According to r²SCAN, Nb2Be17 [R-3m, No. 166] (temperature: 1500, phases: crystal) has a V_cryst (AIMD, 1500 K) of 9.46 Å³/atom.